DFT results

B3LYP-D4/C-PCM gives the third transition state in the aqueous cleavage of the Si-P bond of SiF3-PH2 (a cluster model of phosphorus-doped silicon) by F⁻ (3 further explicit waters, etchant at 1 mol/L, associative path; at this point: Si-P breaks and 3 H transfers) a silicon–phosphorus separation along the bond to the leaving group of 2.425 Å and a magnitude of the imaginary wavenumber of 192 cm^-1.

B3LYP-D4/C-PCM predicts that the second intermediate in the aqueous oxidation of the Si-P bond of Si(OH)3-PH2 (a cluster model of phosphorus-doped silicon) by peracetic acid (3 further explicit waters, etchant at 1 mol/L, multistep oxidation; at this point: adduct after the oxidant has split) has a silicon–phosphorus separation along the bond to the leaving group of 2.299 Å.